First-principles data

Calculations on Ru6Pa2P [Fm-3m] with r2SCAN yield an electronic density of states N(E_F) with SO coupling of 0.48 per eV per atom.
With r2SCAN, we obtain for SnPd2La6 [Immm] an electronic density of states N(E_F) with SO coupling of 0.93 per eV per atom.
With r2SCAN, we obtain for Al3InPt4Y2 [P-4m2] an electronic density of states N(E_F) with SO coupling of 0.51 per eV per atom.
With r²SCAN+rVV10, we obtain for NpTl2RbCl8 [P2/m] an electronic density of states N(E_F) with SO coupling of 0.18 per eV per atom.
Calculations on Ca4Bi2Sb [I-42d] with r²SCAN+rVV10 yield an electronic density of states N(E_F) with SO coupling of 0.43 per eV per atom.
With r2SCAN, we obtain for VZr6Te2 [P-62m] an electronic density of states N(E_F) with SO coupling of 0.45 per eV per atom.
With r²SCAN+rVV10, we obtain for ZnTe5 [Cmmm] an electronic density of states N(E_F) with SO coupling of 0.40 per eV per atom.
With r2SCAN, we obtain for PtZr [Pm-3m] an electronic density of states N(E_F) with SO coupling of 0.89 per eV per atom and an atomization energy per atom with SOC of 6.33 eV per atom.
With r2SCAN, we obtain for Ru3Th7 [P63mc] an electronic density of states N(E_F) with SO coupling of 0.88 per eV per atom.
With r²SCAN+rVV10, we obtain for La2YScBi4 [P2/m] an electronic density of states N(E_F) with SO coupling of 0.16 per eV per atom.
With r2SCAN, we obtain for RuCrNbTa [P4mm] an electronic density of states N(E_F) with SO coupling of 0.30 per eV per atom and an atomization energy per atom with SOC of 6.09 eV per atom.
With r2SCAN, we obtain for NbV5W6 [Immm] an electronic density of states N(E_F) with SO coupling of 0.81 per eV per atom and an atomization energy per atom with SOC of 6.30 eV per atom.
Calculations on Ti8Ta2Rh [C2/m] with r2SCAN yield an electronic density of states N(E_F) with SO coupling of 1.01 per eV per atom and an atomization energy per atom with SOC of 5.37 eV per atom.
With r2SCAN, we obtain for Au4CuMg2Y [R-3m] an electronic density of states N(E_F) with SO coupling of 0.36 per eV per atom.
With r²SCAN+U, we obtain for V4HgO10 [C2/m] an electronic density of states N(E_F) with SO coupling of 0.08 per eV per atom.
Calculations on MoW2Ta6 [C2/m] with r2SCAN yield an electronic density of states N(E_F) with SO coupling of 0.87 per eV per atom.
With r2SCAN, we obtain for TiTa2Si6 [C222] an electronic density of states N(E_F) with SO coupling of 0.21 per eV per atom and an atomization energy per atom with SOC of 5.78 eV per atom.
Calculations on PtSc3O [Cmcm] with r2SCAN yield an electronic density of states N(E_F) with SO coupling of 0.68 per eV per atom and an atomization energy per atom with SOC of 5.90 eV per atom.
With r2SCAN, we obtain for Pd14PtAl [Amm2] an electronic density of states N(E_F) with SO coupling of 1.33 per eV per atom.
With r2SCAN, we obtain for Ba2AuGa [P21/m] an electronic density of states N(E_F) with SO coupling of 0.45 per eV per atom.
Calculations on AmAt3 [R-3] with r²SCAN+rVV10 yield an electronic density of states N(E_F) with SO coupling of 1.18 per eV per atom.
With r2SCAN, we obtain for CoFeHf [Imma] an electronic density of states N(E_F) with SO coupling of 0.63 per eV per atom and an atomization energy per atom with SOC of 5.36 eV per atom.
Calculations on Ca2Ce3NpN6 [C2/m] with r2SCAN yield an electronic density of states N(E_F) with SO coupling of 0.54 per eV per atom.
With r2SCAN, we obtain for SrAu3Al3 [Pmmn] an electronic density of states N(E_F) with SO coupling of 0.30 per eV per atom.
With r2SCAN, we obtain for TaSc2 [C2/m] an electronic density of states N(E_F) with SO coupling of 0.82 per eV per atom and an atomization energy per atom with SOC of 5.06 eV per atom.
Calculations on Zn4Pt3Pd [I4/mmm] with r2SCAN yield an electronic density of states N(E_F) with SO coupling of 0.19 per eV per atom.
Calculations on Pt2NiMg3 [Cmmm] with r2SCAN yield an electronic density of states N(E_F) with SO coupling of 0.24 per eV per atom and an atomization energy per atom with SOC of 3.95 eV per atom.
With r2SCAN, we obtain for Mg3Ir4Sn [Pmmm] an electronic density of states N(E_F) with SO coupling of 0.31 per eV per atom.
Calculations on NpUN4 [R-3m] with r2SCAN yield an electronic density of states N(E_F) with SO coupling of 0.58 per eV per atom.
Calculations on Pt3Fe [C2/m] with r2SCAN yield an electronic density of states N(E_F) with SO coupling of 0.81 per eV per atom and an atomization energy per atom with SOC of 5.21 eV per atom.
With r2SCAN, we obtain for Y2Pt5Au [Pbam] an electronic density of states N(E_F) with SO coupling of 0.43 per eV per atom.
Calculations on MoW2Ta3 [P4/mmm] with r2SCAN yield an electronic density of states N(E_F) with SO coupling of 0.74 per eV per atom.